Computed values

CuAl2-type Ta2Ni (biaxially strained by +1% in the (100) plane) was studied in hybrid DFT (HSE06), where its theoretical band gap equals 0.00 eV. When unstrained Ta2Ni (C16, I4/mcm) is measured, the band gap is 0 eV (a metal, no gap).

Within AM05, VAu (No. 129) is found to have a density of states within about 0.2 eV of the Fermi level of 1.172 states/eV per atom, a spin polarisation near the Fermi level of 11.92 % and a largest spin moment on one atom of 0.412 μB.

Within hybrid DFT (HSE06), Nb3Au2 (I4/mmm) (-2.4% biaxial strain in the (001) plane) is found to have a lowest optical phonon at the zone centre (negative if imaginary) of 95.63 cm⁻¹.

Mg2Cd2Zn2SO5 (No. 5) was studied in DFT-PBEsol, where its lowest optical phonon at the zone centre (negative if imaginary) equals 76.10 cm⁻¹.

Within DFT (r2SCAN), ScHfZnIn (No. 99) is found to have a phonon-limited resistivity at 300 K of 52.3 μΩ cm.

Within hybrid DFT (HSE06), MoPtO4 (No. 109) is found to have a formation energy of -1.12 eV/atom.

Mn3Pt2 (P4/mmm) was studied in DFT-PBEsol (remark: not the ground state; doubtful), where its net magnetic moment equals 1.78 μB/atom.

CdSiF6 (No. 225) was studied in AM05, where its Poisson's ratio (Hill average) equals 0.354.

Within SCAN+rVV10, HfTiSe4 (No. 31) (remark: doubtful: it includes the strain energy of another functional's geometry) is found to have a formation energy of -1.17 eV/atom.

Within GW (G₀W₀@PBE), aluminum phosphide (AlP) (No. 136) (biaxially strained by +1.5% in the (100) plane) is found to have a theoretical band gap of 2.40 eV. When unstrained AlP (zincblende, F-43m) is measured, the band gap is 2.45 eV (298 K, indirect).

Rb2NbSeBr3Cl2 (No. 42) was studied in DFT (r2SCAN), where its density equals 3.787 g/cm³, its mean distance to the nearest neighbour equals 2.749 Å, its lattice constant a equals 10.18 Å, its lattice constant b equals 10.47 Å, its lattice constant c equals 10.75 Å and its mean distance from Cl to its nearest neighbour equals 2.399 Å.

K4NiP2S8 (P-1) was studied in DFT-PBEsol, where its bulk modulus equals 15 GPa.